Calculated properties

According to HSE06 hybrid DFT, neutral Cu at an interstitial site (Cu_i) in MgCdZn5O7 [R3m] (pure-element reservoirs, 42-atom supercell) (remark: doubtful: it includes the strain energy of another functional's geometry) has a defect formation energy of 2.80 eV. According to DFT (PBEsol), a neutral Pd vacancy defect (v_Pd) (4-fold site) in Ba2Pd3AgSb4 [P-4m2] (pure-element reservoirs, 30-atom supercell) has a defect formation energy of 1.05 eV. According to HSE06 hybrid DFT, a neutral N vacancy defect (v_N) (site 4 of 6) in ScGa4AlN6 [P3m1] (pure-element reservoirs, 36-atom supercell) has a defect formation energy of 3.69 eV. According to PET-OMat-S (machine-learned potential), a neutral Ge-on-V antisite (13-fold site) in V6Ge2P [P31m] (27-atom cell, from the pure elements) has a defect formation energy of 2.02 eV. According to DFT (PBEsol), a neutral Cu-on-Sc antisite (Cu_Sc) (10-fold site) in Sc2CuGa2 [C2/m] (pure-element reservoirs, 30-atom supercell) has a defect formation energy of 1.80 eV. At the DFT-LDA level, a neutral Se-on-S antisite (Se_S) (next to 3 Zr) in HfZr2S4Se2 [P-3m1] (pure-element reservoirs, 36-atom supercell) (remark: doubtful: it includes the strain energy of another functional's geometry) shows a defect formation energy of 0.48 eV. At the DFT (PBEsol) level, a neutral Mg vacancy defect (v_Mg) in MgIr2O6 [P4_2/mnm] (pure-element reservoirs, 36-atom supercell) shows a defect formation energy of 6.59 eV. At the DFT-LDA level, a neutral Si-on-Cu antisite (Si_Cu) in Cu2HgSiS2Se2 [C2] (pure-element reservoirs, 32-atom supercell) (remark: doubtful: it includes the strain energy of another functional's geometry) shows a defect formation energy of 2.05 eV. According to HSE06 hybrid DFT, a neutral Mn-on-Ge antisite in YMnGeO5 [P-1] (32-atom cell, from the pure elements) (remark: doubtful: it includes the strain energy of another functional's geometry) has a defect formation energy of 1.63 eV. According to HSE06 hybrid DFT, a neutral S-on-Cu antisite (S_Cu) in FrCu3S2 [P-3m1] (pure-element reservoirs, 36-atom supercell) (remark: doubtful: it includes the strain energy of another functional's geometry) has a defect formation energy of 2.31 eV. At the r2SCAN meta-GGA level, a neutral Cu vacancy defect (v_Cu) in CsCuCdSe2 [C2/m] (pure-element reservoirs, 30-atom supercell) shows a defect formation energy of 1.06 eV. According to DFT (PBEsol), a neutral Fe-on-Co antisite (next to 4 Co, 2 Fe, 2 Mn and 4 Ni) in MnFe2Co3Ni6 [P2/m] (24-atom cell, from the pure elements) has a defect formation energy of 0.21 eV. At the r2SCAN+D3(BJ)+SOC level, a neutral Ti vacancy in YTi2Rh2 [I4/mmm] (25-atom cell, from the pure elements) (remark: doubtful: it includes the strain energy of another functional's geometry) shows a defect formation energy of 2.78 eV. At the SevenNet-0 (machine-learned potential) level, a neutral In-on-Ag antisite (site 1 of 4) in Ag3In2GaSe6 [C2] (24-atom cell, from the pure elements) shows a defect formation energy of -0.16 eV. According to r2SCAN+SOC, a neutral Ga-on-Hf antisite in Hf3Rh2NiGa3 [P31m] (27-atom cell, from the pure elements) (remark: doubtful: it includes the strain energy of another functional's geometry) has a defect formation energy of 1.60 eV. According to DFT-LDA, a neutral Se-on-Sn antisite (next to 4 Se) in ZrSnSe2S2 [P-4] (24-atom cell, from the pure elements) (remark: doubtful: it includes the strain energy of another functional's geometry) has a defect formation energy of 2.09 eV. At the mBEEF level, a neutral O vacancy (site 1 of 3) in HfSn3O8 [Immm] (24-atom cell, from the pure elements) shows a defect formation energy of 4.71 eV. At the SOGGA level, a neutral Al-on-La antisite in MgLaCoAl2 [P4/mmm] (30-atom cell, from the pure elements) shows a defect formation energy of 2.60 eV. According to r2SCAN+rVV10, a neutral Au vacancy defect (v_Au) (site 1 of 4) in Au4Ag5InSn2 [P3m1] (pure-element reservoirs, 48-atom supercell) has a defect formation energy of 0.86 eV. According to DFT (PBEsol), the neutral Ge self-interstitial (Ge_i) in Ge2Si5 [I-4m2] (70-atom supercell, Ge-rich conditions) (remark: doubtful) has a defect formation energy of 3.22 eV. At the DFT (PBEsol) level, a neutral C vacancy defect (v_C) in Ti4CrCN4 [R-3m] (pure-element reservoirs, 40-atom supercell) shows a defect formation energy of 1.11 eV. According to HSE06 hybrid DFT, a neutral As-on-S antisite (site 1 of 2) in Y6BiAs2S3 [P-1] (36-atom cell, from the pure elements) (remark: doubtful: it includes the strain energy of another functional's geometry) has a defect formation energy of 0.64 eV. According to r2SCAN+rVV10, a neutral Rh-on-Ir antisite (Rh_Ir) in IrRh2Ni5 [I4/mmm] (pure-element reservoirs, 32-atom supercell) has a defect formation energy of -0.01 eV. According to PET-MAD-S 1.6 (machine-learned potential), neutral H at an interstitial site (H_i) in KScSe2 [R-3m] (pure-element reservoirs, 28-atom supercell) has a defect formation energy of 1.73 eV.